Relaxed structures from a DFT study of a Si dangling bond (backed by three Si) near the interface of HfSiO4 on Si(001)

They can include metastable forms and reference structures, such as a clean host or a free molecule. Learned potentials proposed many of the starting structures, and made any amorphous part.

A reaction's end (H5Hf19O88Si123, charge +1), relaxed in r2SCAN:
235
Lattice="10.8885 0 0 0 10.8885 0 -1.2979 0.0441 32.6726" pbc="T T T"
O 9.24 1.437 0.135
O 1.201 3.943 0.057
O 3.591 6.821 0.068
Si 0.249 5.231 0.446
Si 4.825 5.779 0.431
Si 5.628 10.253 0.443
Si 8.099 2.51 0.624
Si 7.431 8.656 0.613
Si 10.346 0.356 0.679
Si 2.277 2.89 0.735
Si 2.55 7.932 0.72
Si 9.325 4.191 1.72
Si 6.478 1.246 1.757
Si 6.45 6.881 1.785
Si 3.842 9.537 1.847
Si 3.841 4.156 1.893
Si 9.188 9.576 1.87
Si 1.038 1.421 2.034
Si 1.101 6.732 2.052
Si 5.186 2.691 3.139
Si 7.884 5.496 3.077
Si 2.462 0.004 3.218
Si 10.554 8.179 3.209
Si 7.853 0.031 3.267
Si 10.575 2.854 3.276
Si 5.122 8.157 3.271
Si 2.502 5.433 3.374
Si 6.557 4.092 4.484
Si 3.801 1.392 4.564
Si 9.22 1.432 4.586
Si 9.186 6.824 4.552
Si 1.075 9.531 4.555
Si 6.497 9.54 4.608
Si 1.075 4.108 4.672
Si 3.818 6.834 4.684
Si 5.14 0.03 5.945
Si 10.607 0.038 5.901
Si 7.872 2.775 5.938
Si 5.21 5.432 5.927
Si 10.57 5.496 5.946
Si 2.437 2.715 5.968
Si 2.417 8.203 5.971
Si 7.858 8.174 5.952
Si 1.067 1.36 7.32
Si 6.512 1.399 7.284
Si 3.812 4.101 7.285
Si 9.233 4.119 7.317
Si 1.045 6.844 7.306
Si 6.524 6.802 7.329
Si 3.783 9.565 7.325
Si 9.245 9.559 7.266
Si 7.875 0.021 8.623
Si 5.164 2.754 8.649
Si 2.429 5.471 8.624
Si 2.423 0.018 8.698
Si -0.293 2.743 8.665
Si 7.886 5.462 8.702
Si -0.3 8.21 8.654
Si 5.143 8.177 8.668
Si 3.814 1.406 10.007
Si 9.21 1.374 10.007
Si 1.089 4.117 10.006
Si 6.502 4.097 10.045
Si 3.759 6.821 10.023
Si 9.244 6.856 10.03
Si 1.056 9.531 10.045
Si 6.533 9.545 10.007
Si 5.166 0.027 11.345
Si 7.84 2.704 11.395
Si 2.481 2.783 11.361
Si -0.269 5.493 11.36
Si 5.129 5.474 11.382
Si 2.412 8.167 11.417
Si 7.878 8.194 11.403
Si -0.325 10.899 11.361
Si 1.095 1.387 12.613
Si 9.229 4.114 12.655
Si 6.464 6.847 12.742
Si 3.816 9.568 12.7
Si 6.488 1.328 12.796
Si 3.819 4.127 12.8
Si 1.062 6.802 12.811
Si 9.229 9.556 12.781
Si -0.229 2.771 13.914
Si 2.425 0.047 13.991
Si 7.838 5.443 14.028
Si -0.324 8.177 14.149
Si 5.162 8.272 14.126
Si 5.112 2.685 14.173
Si 2.452 5.458 14.193
Si 7.845 10.863 14.186
Si 9.327 1.44 15.257
Si 6.715 3.887 15.435
Si 1.047 4.033 15.426
Si 9.099 6.818 15.43
Si 1.125 9.582 15.391
Si 3.651 1.371 15.508
Si 3.777 6.943 15.508
Si 6.517 9.52 15.676
H 5.644 4.636 16.385
Si -0.151 0.195 16.602
Si -0.494 5.302 16.599
Si 8.421 2.918 16.817
Si 5.5 6.173 16.849
Si 2.693 8.579 16.832
Si 4.893 10.799 16.831
Si 2 2.44 16.898
Si 7.391 7.606 16.897
O 9.353 4.203 17.255
O 0.882 1.272 17.351
O 3.846 9.647 17.506
H 9.947 10.346 17.617
O 0.319 6.191 17.677
O 5.356 0.822 18.116
O 8.234 1.998 18.104
H 5.185 5.729 18.226
O 2.041 8.24 18.286
O 2.369 2.968 18.377
O 7.66 7.554 18.504
Hf 0.58 7.168 19.332
O 3.151 0.639 19.625
Si 4.785 0.998 19.618
O 9.916 8.566 19.786
O -0.299 0.441 19.85
Hf 8.852 1.703 19.989
Hf 1.525 2.102 20.02
O 9.814 5.882 20.013
O 4.158 7.729 20.046
Hf 3.196 9.424 19.956
O 5.093 2.447 20.234
O -0.106 3.262 20.162
O 7.508 0.381 20.312
O 4.351 5.045 20.253
O 1.961 6.244 20.309
O 8.328 3.627 20.432
Hf 8.247 7.288 20.4
O 1.272 9.192 20.386
Si -0.225 9.837 20.536
O 5.201 10.536 20.484
Si 9.711 4.384 20.728
Si 3.53 6.374 20.725
Si 4.257 3.622 21.025
O 2.712 3.183 21.108
O 7.601 8.988 21.291
Si 6.621 10.361 21.464
O 7.049 6.222 21.663
O 1.396 0.948 21.901
O 9.336 1.66 22.111
O 3.177 9.766 22.074
O -0.63 9.908 22.092
O 9.941 4.726 22.303
O 3.635 6.596 22.299
O 9.301 7.359 22.348
O 4.914 3.884 22.513
O 5.737 9.246 22.621
Si 2.674 0.303 22.741
O 6.917 0.577 22.665
O 3.844 1.36 22.923
Si 8.027 1.671 23.136
Si 9.665 6.035 23.231
Hf 7.352 8.005 23.221
Hf -0.176 0.393 23.345
O 7.361 3.121 23.377
Hf 6.559 5.033 23.357
Hf 4.143 8.188 23.358
O 5.741 6.966 23.921
O 2.094 7.994 24.032
O 8.254 5.919 24.067
O 1.857 10.906 24.124
Hf 4.567 2.687 24.222
O 0.056 6.184 24.176
O 8.916 1 24.361
O 7.841 9.157 24.668
Si 1.352 6.817 24.888
O 5.677 1.308 25.023
O -0.231 10.019 24.97
O 5.622 4.382 25.172
O 2.45 5.66 25.21
O 3.983 9.222 25.177
O 3.001 3.108 25.341
Hf 1.755 9.427 25.751
Hf 8.867 10.326 25.82
Si 2.522 4.39 26.216
O 0.968 7.672 26.208
Si 5.913 1.102 26.589
Si 4.539 9.274 26.705
O 7.45 0.688 26.924
O 1.061 4.286 26.935
O -1.051 1.176 26.953
O 5.664 8.17 27.073
O 5.065 10.736 27.096
Hf 5.71 4.429 27.233
O 1.202 10.623 27.235
O 5.621 2.5 27.305
O 8.978 9.165 27.412
O 3.584 4.614 27.451
O 3.163 9.1 27.525
O 7.626 4.723 27.742
Si 0.211 0.781 27.828
O 1.137 2.022 28.394
O 5.184 6.152 28.649
Si 5.803 7.656 28.633
Hf 8.408 1.107 28.689
Hf 0.599 4.101 28.784
O 9.569 3.212 28.891
Si 8.472 8.894 28.916
Si 8.648 4.607 28.993
O 7.385 7.68 29.015
O 3.545 0.852 29.059
O -0.921 5.617 29.061
O -0.589 0.313 29.192
O 5.255 3.819 29.536
O 7.841 10.273 29.468
Si 2.317 1.703 29.576
O 1.621 5.723 29.64
O 4.907 8.578 29.591
Hf 3.676 5.053 29.703
Hf 3.348 9.788 29.671
O 7.17 2.081 29.788
O -1.083 8.517 29.826
O 2.411 3.315 29.896
O 1.618 8.777 29.929
O 7.725 4.558 30.336
Si 6.547 3.409 30.43
Hf 0.181 7.024 30.397
O 1.584 0.672 30.604
Hf 0.199 10.107 30.742
O 3.981 5.391 31.59
O 3.847 10.271 31.566
O -0.952 6.109 31.719
H 6.557 8.295 31.917
O 6.103 3.201 31.962
O -1.045 10.802 32.04
O 0.401 8.434 32.062
H 1.685 2.228 32.321

A reaction's end (H5Hf19O88Si123, charge +1), relaxed in r2SCAN:
235
Lattice="10.8885 0 0 0 10.8885 0 -1.2979 0.0441 32.6726" pbc="T T T"
O 9.242 1.435 0.136
O 1.205 3.941 0.058
O 3.594 6.82 0.071
Si 0.252 5.228 0.446
Si 4.827 5.777 0.433
Si 5.63 10.25 0.445
Si 8.102 2.508 0.625
Si 7.435 8.653 0.614
Si 10.348 0.354 0.681
Si 2.28 2.886 0.736
Si 2.552 7.93 0.721
Si 9.329 4.187 1.722
Si 6.482 1.242 1.758
Si 6.454 6.877 1.786
Si 3.844 9.533 1.849
Si 3.845 4.152 1.893
Si 9.191 9.573 1.871
Si 1.042 1.417 2.035
Si 1.104 6.729 2.052
Si 5.19 2.687 3.14
Si 7.889 5.492 3.078
Si 10.558 8.175 3.21
Si 2.466 10.888 3.22
Si 7.857 0.027 3.268
Si 10.579 2.849 3.278
Si 5.126 8.152 3.273
Si 2.505 5.428 3.374
Si 6.563 4.087 4.485
Si 3.807 1.386 4.565
Si 9.226 1.425 4.589
Si 9.191 6.819 4.554
Si 1.081 9.525 4.557
Si 6.502 9.534 4.61
Si 1.08 4.102 4.674
Si 3.822 6.826 4.685
Si 5.146 0.025 5.947
Si 10.613 0.032 5.903
Si 7.877 2.768 5.94
Si 5.216 5.425 5.929
Si 10.575 5.49 5.947
Si 2.443 2.709 5.969
Si 2.423 8.196 5.972
Si 7.864 8.169 5.953
Si 1.073 1.354 7.322
Si 6.519 1.39 7.287
Si 3.823 4.088 7.288
Si 9.238 4.113 7.318
Si 1.053 6.835 7.306
Si 6.527 6.798 7.331
Si 3.788 9.559 7.327
Si 9.252 9.552 7.268
Si 7.883 0.014 8.627
Si 2.443 5.463 8.62
Si 2.43 0.013 8.7
Si -0.289 2.736 8.666
Si 5.172 2.739 8.657
Si 7.886 5.454 8.7
Si -0.292 8.202 8.653
Si 5.151 8.177 8.673
Si 3.825 1.387 10.021
Si 9.214 1.368 10.012
Si 1.106 4.106 9.996
Si 6.51 4.086 10.049
Si 3.769 6.814 10.022
Si 9.247 6.848 10.023
Si 1.063 9.527 10.044
Si 6.541 9.543 10.017
Si -0.264 5.476 11.335
Si 5.184 0.021 11.378
Si 7.847 2.696 11.405
Si 2.491 2.773 11.361
Si 5.137 5.467 11.383
Si 2.42 8.161 11.412
Si 7.888 8.188 11.404
Si -0.317 10.893 11.362
Si 1.11 1.374 12.613
Si 9.255 4.104 12.644
Si 6.508 6.806 12.741
Si 3.827 9.537 12.72
Si 6.481 1.354 12.832
Si 3.829 4.118 12.799
Si 1.039 6.81 12.781
Si 9.226 9.56 12.782
Si -0.223 2.748 13.914
Si 2.448 0.044 13.994
Si 7.875 5.396 14.027
Si 2.404 5.439 14.143
Si -0.329 8.176 14.145
Si 5.218 8.232 14.136
Si 5.13 2.738 14.224
Si 7.85 10.87 14.194
Si 9.328 1.44 15.279
Si 1.036 4.025 15.428
Si 9.1 6.821 15.426
Si 3.67 6.993 15.419
Si 1.128 9.584 15.372
Si 3.66 1.385 15.506
Si 6.655 4.01 15.531
Si 6.518 9.522 15.684
H 4.337 5.906 16.402
Si -0.142 0.19 16.604
Si -0.498 5.307 16.6
Si 8.395 2.938 16.799
Si 5.891 5.765 16.847
Si 2.674 8.6 16.848
Si 4.888 10.806 16.83
Si 2.006 2.438 16.898
Si 7.376 7.623 16.893
O 9.35 4.21 17.255
O 0.893 1.264 17.355
O 3.838 9.653 17.497
H 9.976 10.321 17.619
O 0.325 6.188 17.68
O 5.354 0.818 18.119
O 8.22 2.02 18.098
H 5.473 5.452 18.235
O 2.028 8.245 18.29
O 2.364 2.976 18.376
O 7.644 7.566 18.503
Hf 0.566 7.169 19.334
O 3.143 0.644 19.621
Si 4.777 1.004 19.618
O -0.314 0.45 19.847
O 9.905 8.573 19.784
Hf 8.835 1.715 19.976
Hf 1.513 2.108 20.015
O 9.801 5.889 20.009
O 4.147 7.737 20.041
Hf 3.188 9.435 19.98
O 5.083 2.455 20.23
O -0.119 3.269 20.156
O 4.338 5.052 20.242
O 7.493 0.39 20.308
O 1.95 6.255 20.313
O 8.314 3.638 20.433
Hf 8.235 7.298 20.398
O 1.259 9.203 20.386
Si -0.238 9.846 20.533
O 5.189 10.544 20.491
Si 9.7 4.391 20.725
Si 3.523 6.382 20.721
Si 4.246 3.631 21.019
O 2.701 3.189 21.104
O 7.593 8.998 21.291
Si 6.613 10.369 21.463
O 7.038 6.231 21.66
O 1.388 0.955 21.899
O 9.326 1.668 22.107
O 3.167 9.773 22.081
O -0.642 9.917 22.09
O 9.936 4.734 22.299
O 3.635 6.602 22.296
O 9.293 7.366 22.345
O 4.904 3.893 22.507
O 5.729 9.25 22.621
Si 2.665 0.315 22.744
O 6.909 0.582 22.665
O 3.837 1.368 22.92
Si 8.02 1.678 23.133
Si 9.658 6.042 23.228
Hf 7.346 8.012 23.222
Hf -0.186 0.401 23.342
O 7.347 3.126 23.374
Hf 6.551 5.04 23.352
Hf 4.139 8.19 23.362
O 5.736 6.971 23.924
O 2.088 7.998 24.03
O 8.246 5.924 24.062
O 1.848 10.918 24.125
Hf 4.567 2.694 24.219
O 0.049 6.191 24.174
O 8.908 1.008 24.36
O 7.835 9.162 24.669
Si 1.345 6.822 24.887
O 5.671 1.312 25.021
O -0.238 10.026 24.966
O 5.619 4.389 25.169
O 2.443 5.665 25.21
O 3.975 9.227 25.178
O 3.001 3.115 25.337
Hf 1.749 9.433 25.749
Hf 8.862 10.333 25.819
Si 2.52 4.395 26.215
O 0.961 7.679 26.206
Si 5.908 1.106 26.587
Si 4.533 9.277 26.705
O 7.446 0.695 26.923
O 1.059 4.287 26.934
O -1.054 1.18 26.953
O 5.656 8.17 27.071
O 5.064 10.738 27.094
Hf 5.707 4.433 27.23
O 1.197 10.626 27.235
O 5.615 2.505 27.303
O 3.582 4.619 27.449
O 8.975 9.172 27.411
O 3.158 9.105 27.527
O 7.624 4.724 27.74
Si 0.207 0.784 27.829
O 1.136 2.023 28.394
O 5.183 6.153 28.65
Si 5.799 7.658 28.631
Hf 8.405 1.109 28.689
Hf 0.597 4.102 28.784
O 9.566 3.214 28.89
Si 8.47 8.897 28.914
Si 8.646 4.609 28.991
O 7.383 7.683 29.01
O 3.546 0.854 29.058
O -0.923 5.619 29.059
O -0.592 0.316 29.194
O 5.253 3.82 29.538
O 7.838 10.275 29.47
Si 2.318 1.703 29.575
O 1.62 5.723 29.64
O 4.904 8.579 29.59
Hf 3.674 5.054 29.703
Hf 3.345 9.79 29.673
O 7.167 2.083 29.789
O -1.085 8.518 29.825
O 2.41 3.315 29.895
O 1.616 8.776 29.928
O 7.723 4.561 30.334
Si 6.545 3.412 30.431
Hf 0.179 7.024 30.397
O 1.586 0.667 30.6
Hf 0.197 10.105 30.741
O 3.982 5.39 31.591
O 3.849 10.27 31.568
O -0.95 6.106 31.719
H 6.56 8.294 31.918
O 6.105 3.202 31.964
O -1.042 10.8 32.042
O 0.402 8.432 32.062
H 1.687 2.224 32.32

A reaction's end (H5Hf19O88Si123, charge +1), relaxed in r2SCAN:
235
Lattice="10.8885 0 0 0 10.8885 0 -1.2979 0.0441 32.6726" pbc="T T T"
O 9.244 1.435 0.135
O 1.206 3.94 0.059
O 3.594 6.819 0.068
Si 0.254 5.228 0.449
Si 4.827 5.777 0.433
Si 5.632 10.25 0.446
Si 8.103 2.507 0.625
Si 7.436 8.653 0.616
Si 10.35 0.354 0.682
Si 2.282 2.887 0.738
Si 2.553 7.93 0.721
Si 9.33 4.186 1.725
Si 6.484 1.243 1.761
Si 6.455 6.877 1.787
Si 3.846 9.533 1.85
Si 3.847 4.152 1.896
Si 9.193 9.573 1.873
Si 1.044 1.417 2.037
Si 1.106 6.729 2.054
Si 5.193 2.688 3.143
Si 7.891 5.493 3.081
Si 10.561 8.176 3.213
Si 2.469 10.889 3.222
Si 7.859 0.028 3.271
Si 10.581 2.849 3.281
Si 5.128 8.153 3.275
Si 2.508 5.429 3.377
Si 6.565 4.089 4.489
Si 3.809 1.387 4.569
Si 9.227 1.426 4.593
Si 9.194 6.821 4.557
Si 1.083 9.527 4.56
Si 6.504 9.535 4.613
Si 1.082 4.104 4.677
Si 3.825 6.827 4.689
Si 10.616 0.033 5.908
Si 7.88 2.77 5.944
Si 5.219 5.428 5.935
Si 5.148 0.026 5.951
Si 2.445 2.711 5.973
Si 10.578 5.492 5.951
Si 2.426 8.198 5.976
Si 7.867 8.17 5.957
Si 1.077 1.356 7.327
Si 6.521 1.394 7.292
Si 3.823 4.092 7.293
Si 9.241 4.116 7.323
Si 1.055 6.838 7.312
Si 6.533 6.799 7.336
Si 3.792 9.56 7.332
Si 9.255 9.554 7.273
Si 7.886 0.018 8.631
Si 2.444 5.465 8.63
Si 2.434 0.015 8.706
Si -0.285 2.74 8.672
Si 5.174 2.745 8.661
Si 7.894 5.458 8.709
Si -0.289 8.204 8.66
Si 5.155 8.177 8.677
Si 3.826 1.393 10.024
Si 9.219 1.371 10.016
Si 1.105 4.11 10.009
Si 3.774 6.816 10.029
Si 9.255 6.85 10.036
Si 6.545 9.546 10.019
Si 6.513 4.092 10.055
Si 1.068 9.527 10.051
Si 5.187 0.025 11.374
Si 7.849 2.7 11.407
Si 2.493 2.776 11.371
Si -0.253 5.486 11.359
Si 5.143 5.472 11.394
Si 2.425 8.161 11.42
Si 7.894 8.195 11.41
Si -0.312 10.897 11.367
Si 1.108 1.378 12.624
Si 9.253 4.108 12.653
Si 3.829 9.551 12.716
Si 6.491 1.348 12.829
Si 3.83 4.12 12.807
Si 1.071 6.802 12.809
Si 6.499 6.834 12.751
Si 9.239 9.562 12.79
Si -0.222 2.756 13.925
Si 2.446 0.043 14
Si 7.869 5.417 14.032
Si -0.305 8.181 14.149
Si 5.188 8.249 14.146
Si 5.134 2.726 14.213
Si 2.454 5.452 14.186
Si 7.859 10.873 14.198
Si 9.33 1.446 15.29
Si 1.054 4.029 15.427
Si 9.123 6.828 15.426
Si 1.155 9.57 15.397
Si 3.665 1.379 15.509
Si 6.633 4.006 15.536
Si 3.79 6.892 15.535
Si 6.53 9.529 15.686
Si 5.748 5.975 16.384
Si -0.126 0.191 16.613
Si -0.482 5.305 16.598
Si 8.397 2.954 16.809
Si 2.724 8.562 16.849
Si 4.899 10.804 16.834
Si 2.014 2.441 16.899
Si 7.401 7.618 16.882
O 9.363 4.214 17.258
O 0.901 1.271 17.375
O 3.86 9.644 17.518
H 9.981 10.33 17.625
O 0.333 6.193 17.679
O 5.354 0.829 18.119
O 8.206 2.035 18.103
H 4.992 5.656 18.13
H 5.737 5.434 18.191
O 2.055 8.231 18.296
O 2.379 2.983 18.378
O 7.585 7.489 18.5
Hf 0.565 7.179 19.33
O 3.139 0.641 19.619
Si 4.771 1.004 19.616
O -0.323 0.454 19.84
O 9.891 8.576 19.766
Hf 8.829 1.72 19.977
Hf 1.504 2.101 20
O 9.801 5.893 20.004
Hf 3.183 9.428 19.954
O -0.124 3.268 20.146
O 4.141 7.724 20.057
O 5.072 2.458 20.227
O 4.314 5.05 20.24
O 7.491 0.39 20.305
O 1.931 6.258 20.334
O 8.31 3.646 20.43
Hf 8.227 7.289 20.393
O 1.249 9.207 20.366
Si -0.25 9.847 20.52
O 5.186 10.543 20.484
Si 9.701 4.394 20.719
Si 3.501 6.38 20.743
Si 4.228 3.624 21.022
O 2.685 3.184 21.102
O 7.584 8.993 21.278
Si 6.609 10.368 21.457
O 7.031 6.225 21.65
O 1.382 0.949 21.888
O 9.322 1.67 22.103
O 3.161 9.768 22.068
O -0.65 9.915 22.078
O 9.941 4.735 22.293
O 3.627 6.586 22.315
O 9.286 7.364 22.338
O 4.894 3.893 22.504
O 5.726 9.251 22.617
Si 2.661 0.309 22.731
O 6.907 0.58 22.66
O 3.832 1.366 22.913
Si 8.016 1.677 23.13
Si 9.656 6.041 23.221
Hf 7.343 8.013 23.216
Hf -0.189 0.396 23.334
O 7.34 3.123 23.37
Hf 6.545 5.038 23.353
Hf 4.135 8.194 23.359
O 5.734 6.974 23.918
O 2.085 7.999 24.027
O 8.242 5.921 24.054
O 1.845 10.914 24.114
Hf 4.56 2.689 24.216
O 0.042 6.196 24.172
O 8.906 1.007 24.354
O 7.834 9.163 24.662
Si 1.342 6.823 24.883
O 5.665 1.308 25.019
O -0.24 10.024 24.959
O 5.615 4.387 25.165
O 2.437 5.664 25.206
O 3.976 9.226 25.173
O 2.996 3.114 25.336
Hf 1.747 9.434 25.745
Hf 8.861 10.333 25.816
Si 2.517 4.395 26.213
O 0.959 7.679 26.203
Si 5.906 1.104 26.585
Si 4.531 9.275 26.703
O 7.445 0.696 26.919
O 1.057 4.289 26.934
O -1.056 1.18 26.95
O 5.653 8.167 27.068
O 5.065 10.735 27.093
Hf 5.705 4.431 27.23
O 1.195 10.629 27.227
O 5.612 2.503 27.299
O 3.581 4.62 27.446
O 8.975 9.172 27.407
O 3.154 9.106 27.521
O 7.623 4.723 27.739
Si 0.206 0.786 27.826
O 1.135 2.024 28.392
O 5.183 6.152 28.649
Si 5.799 7.657 28.629
Hf 8.405 1.109 28.686
Hf 0.596 4.102 28.784
O 9.566 3.214 28.889
Si 8.471 8.896 28.911
Si 8.645 4.608 28.991
O 7.383 7.683 29.005
O 3.545 0.855 29.056
O -0.923 5.618 29.06
O -0.592 0.316 29.19
O 5.252 3.819 29.536
O 7.839 10.275 29.466
Si 2.317 1.704 29.573
O 1.619 5.724 29.64
O 4.904 8.579 29.586
Hf 3.674 5.054 29.704
Hf 3.347 9.792 29.674
O 7.166 2.083 29.785
O -1.084 8.517 29.822
O 2.409 3.316 29.894
O 1.618 8.778 29.928
O 7.722 4.56 30.333
Si 6.545 3.41 30.43
Hf 0.179 7.024 30.399
O 1.586 0.668 30.598
Hf 0.197 10.106 30.74
O 3.982 5.389 31.59
O 3.851 10.271 31.568
O -0.948 6.105 31.72
H 6.563 8.293 31.92
O 6.106 3.2 31.963
O -1.04 10.801 32.042
O 0.403 8.432 32.061
H 1.69 2.224 32.322

A reaction's end (H5Hf19O88Si123, charge +1), relaxed in r2SCAN:
235
Lattice="10.8885 0 0 0 10.8885 0 -1.2979 0.0441 32.6726" pbc="T T T"
O 9.242 1.438 0.136
O 1.201 3.943 0.06
O 3.592 6.821 0.07
Si 0.25 5.231 0.449
Si 4.826 5.779 0.434
Si 5.629 10.253 0.446
Si 8.1 2.509 0.625
Si 7.433 8.655 0.616
Si 10.348 0.356 0.682
Si 2.278 2.89 0.739
Si 2.552 7.932 0.722
Si 9.325 4.189 1.725
Si 6.48 1.246 1.76
Si 6.452 6.88 1.789
Si 3.843 4.155 1.896
Si 3.843 9.536 1.851
Si 9.19 9.575 1.872
Si 1.04 1.419 2.038
Si 1.103 6.732 2.054
Si 5.188 2.691 3.142
Si 7.886 5.495 3.082
Si 10.557 8.179 3.213
Si 2.465 10.891 3.222
Si 7.856 0.031 3.27
Si 10.577 2.852 3.281
Si 5.125 8.156 3.276
Si 2.504 5.432 3.376
Si 6.56 4.091 4.489
Si 3.804 1.391 4.568
Si 9.223 1.429 4.592
Si 9.19 6.824 4.557
Si 1.078 9.53 4.56
Si 6.501 9.539 4.613
Si 1.078 4.107 4.676
Si 3.82 6.83 4.689
Si 5.144 0.029 5.95
Si 10.61 0.036 5.907
Si 7.874 2.773 5.944
Si 5.212 5.429 5.934
Si 2.44 2.714 5.973
Si 10.573 5.495 5.95
Si 2.42 8.2 5.976
Si 7.863 8.175 5.957
Si 1.071 1.359 7.325
Si 6.515 1.397 7.292
Si 3.817 4.095 7.294
Si 9.236 4.119 7.321
Si 1.05 6.84 7.312
Si 6.527 6.802 7.331
Si 3.787 9.563 7.33
Si 9.25 9.559 7.275
Si 7.879 0.022 8.633
Si 2.436 5.468 8.632
Si 2.428 0.018 8.702
Si -0.29 2.743 8.669
Si 5.167 2.747 8.662
Si 7.886 5.461 8.704
Si -0.295 8.207 8.661
Si 5.15 8.178 8.673
Si 3.819 1.394 10.022
Si 9.212 1.379 10.015
Si 1.094 4.113 10.01
Si 3.772 6.818 10.027
Si 9.244 6.852 10.032
Si 1.066 9.529 10.049
Si 6.537 9.545 10.017
Si 6.506 4.098 10.053
Si 5.176 0.02 11.37
Si 7.846 2.713 11.407
Si 2.486 2.778 11.367
Si -0.273 5.485 11.357
Si 5.135 5.472 11.397
Si 2.428 8.166 11.417
Si 7.881 8.191 11.411
Si -0.318 10.901 11.359
Si 1.099 1.382 12.618
Si 9.232 4.124 12.675
Si 3.831 9.549 12.729
Si 6.48 1.353 12.808
Si 3.821 4.12 12.808
Si 1.064 6.801 12.787
Si 6.487 6.833 12.761
Si 9.232 9.562 12.777
Si -0.232 2.759 13.92
Si 2.435 0.044 13.994
Si 7.829 5.416 14.064
Si -0.293 8.193 14.124
Si 5.132 2.718 14.204
Si 2.433 5.458 14.172
Si 5.172 8.227 14.162
Si 7.862 10.893 14.169
Si 9.323 1.454 15.285
Si 1.054 4.019 15.422
Si 9.17 6.813 15.401
Si 1.151 9.572 15.395
Si 3.657 1.375 15.501
Si 3.769 6.873 15.535
Si 6.602 3.995 15.558
Si 6.518 9.574 15.656
H 6.436 6.774 16.496
Si -0.139 0.189 16.599
Si -0.474 5.286 16.606
Si 5.369 5.622 16.681
Si 8.374 2.948 16.809
Si 2.711 8.547 16.843
Si 4.881 10.806 16.835
Si 2.009 2.43 16.894
Si 7.624 7.834 16.879
O 9.338 4.218 17.248
O 0.891 1.263 17.36
O 3.858 9.632 17.507
H 9.964 10.325 17.612
O 0.333 6.176 17.69
O 5.35 0.823 18.119
O 8.223 2.018 18.103
H 5.28 5.55 18.156
O 2.044 8.238 18.298
O 2.376 2.969 18.372
O 7.662 7.59 18.466
Hf 0.579 7.166 19.338
O 3.145 0.636 19.623
Si 4.776 0.999 19.62
O -0.308 0.442 19.843
O 9.907 8.566 19.778
Hf 8.842 1.707 19.976
Hf 1.517 2.1 20.008
O 9.799 5.883 20.004
Hf 3.188 9.422 19.955
O -0.114 3.264 20.147
O 4.153 7.73 20.061
O 5.086 2.449 20.235
O 4.342 5.046 20.25
O 7.504 0.378 20.304
O 1.953 6.247 20.325
O 8.319 3.629 20.436
Hf 8.238 7.285 20.4
O 1.262 9.192 20.387
Si -0.235 9.838 20.53
O 5.195 10.538 20.485
Si 9.704 4.383 20.72
Si 3.526 6.373 20.734
Si 4.247 3.623 21.022
O 2.702 3.181 21.101
O 7.591 8.986 21.28
Si 6.617 10.364 21.459
O 7.04 6.223 21.647
O 1.389 0.946 21.894
O 9.334 1.663 22.106
O 3.172 9.766 22.073
O -0.643 9.909 22.086
O 9.947 4.729 22.293
O 3.637 6.587 22.309
O 9.293 7.357 22.327
O 4.906 3.885 22.511
O 5.736 9.25 22.62
Si 2.667 0.305 22.736
O 6.914 0.582 22.658
O 3.836 1.363 22.919
Si 8.025 1.676 23.13
Si 9.662 6.037 23.218
Hf 7.347 8.009 23.218
Hf -0.183 0.394 23.338
O 7.359 3.126 23.371
Hf 6.55 5.032 23.355
Hf 4.138 8.192 23.355
O 5.74 6.969 23.917
O 2.09 7.997 24.027
O 8.249 5.923 24.05
O 1.851 10.909 24.119
Hf 4.559 2.688 24.22
O 0.047 6.198 24.167
O 8.911 1.003 24.357
O 7.842 9.158 24.662
Si 1.346 6.821 24.882
O 5.673 1.311 25.018
O -0.235 10.022 24.965
O 5.62 4.385 25.167
O 2.439 5.66 25.205
O 3.98 9.221 25.175
O 2.995 3.111 25.341
Hf 1.752 9.431 25.748
Hf 8.865 10.33 25.818
Si 2.517 4.394 26.215
O 0.964 7.676 26.203
Si 5.91 1.104 26.585
Si 4.535 9.273 26.703
O 7.448 0.694 26.921
O 1.057 4.289 26.936
O -1.053 1.177 26.951
O 5.66 8.168 27.071
O 5.065 10.736 27.09
Hf 5.706 4.431 27.232
O 1.2 10.628 27.23
O 5.614 2.502 27.3
O 3.581 4.62 27.447
O 8.976 9.168 27.409
O 3.159 9.103 27.524
O 7.624 4.722 27.74
Si 0.209 0.783 27.827
O 1.136 2.024 28.394
O 5.183 6.152 28.649
Si 5.802 7.657 28.631
Hf 8.406 1.108 28.687
Hf 0.597 4.102 28.786
O 9.566 3.213 28.89
Si 8.472 8.895 28.913
Si 8.646 4.607 28.991
O 7.385 7.681 29.01
O 3.544 0.853 29.057
O -0.923 5.618 29.061
O -0.59 0.314 29.191
O 5.252 3.819 29.535
O 7.839 10.274 29.466
Si 2.317 1.703 29.575
O 1.619 5.724 29.642
O 4.906 8.578 29.59
Hf 3.674 5.055 29.705
Hf 3.348 9.789 29.674
O 7.166 2.082 29.786
O -1.084 8.518 29.824
O 2.41 3.316 29.895
O 1.617 8.779 29.928
O 7.722 4.559 30.333
Si 6.544 3.41 30.43
Hf 0.179 7.025 30.399
O 1.584 0.672 30.602
Hf 0.198 10.107 30.742
O 3.981 5.391 31.591
O 3.848 10.271 31.568
O -0.951 6.108 31.721
H 6.559 8.294 31.92
O 6.104 3.2 31.962
O -1.043 10.803 32.042
O 0.402 8.434 32.062
H 1.685 2.228 32.323
